{"formula": "triclinic BiSbS4", "sg": "P1, triclinic", "case": "50% unlike-species pairs, P1 ordering", "xc": "GW (G0W0@PBE)", "calculated band gap [eV]": 1.40}
{"formula": "Nb5Ta4Co", "sg": "P4/mmm", "xc": "SOGGA11", "remark": "doubtful: it includes the strain energy of another functional's geometry", "formation energy [eV/atom]": 0.00}
{"formula": "tetragonal VTa4C4", "sg": "I4/m, tetragonal", "xc": "r2SCAN", "formation energy [eV/atom]": -0.71}
{"formula": "orthorhombic Cr2VTiN4", "sg": "Pmmm, orthorhombic", "case": "at a pressure of 6 GPa", "xc": "TASK", "density of states within about 0.2 eV of the Fermi level [states/eV per atom]": 0.459, "spin polarisation near the Fermi level [%]": 58.59, "largest spin moment on one atom [μB]": 3.083}
{"formula": "monoclinic Au6LiCoMn", "sg": "Cm, monoclinic", "xc": "PBEsol", "formation energy [eV/atom]": -0.03}
{"formula": "orthorhombic Sn3HgTeSe3", "sg": "Amm2, orthorhombic", "xc": "PET-MAD-S 1.6 (machine-learned potential)", "remark": "without LO-TO splitting", "highest zone-center phonon [cm-1]": 157}
{"formula": "tetragonal ordered Al2Sn0.5Ge0.5Te", "sg": "I-4, tetragonal", "xc": "r2SCAN", "volume [Å³/atom]": 28.5}
{"formula": "cubic YKRb2F6", "xc": "HSE06", "calculated smallest direct gap [eV]": 8.148, "median energy of the optical transitions [eV]": 18.35}
{"formula": "PbTe", "sg": "P63/mmc", "case": "started as NiAs type", "xc": "PET-MAD-S 1.6 (machine-learned potential)", "bulk modulus [GPa]": 39, "lab value": "PbTe (Fm-3m): bulk modulus = 39.8 GPa"}
{"formula": "Co4CuAl5", "sg": "P4/mmm", "xc": "PBEsol", "lowest optical phonon at the zone centre (negative if imaginary) [cm⁻¹]": 102.3}
{"formula": "Zr3Ga3Al2", "sg": "Pmmm", "case": "+1.5% biaxial strain in the (100) plane", "xc": "r2SCAN", "lattice constant a [Å]": 3.971, "lattice constant b [Å]": 4.267, "lattice constant c [Å]": 8.715, "density [g/cm³]": 6.035, "mean distance to the nearest neighbour [Å]": 2.842, "shortest distance from Ga to its first shell of neighbours [Å]": 2.779}
{"formula": "tetragonal AlLiSe2", "sg": "I-42d, tetragonal", "case": "uniaxially strained by -1.6% along [100]", "xc": "PBEsol", "electron effective mass [m_e]": 0.37}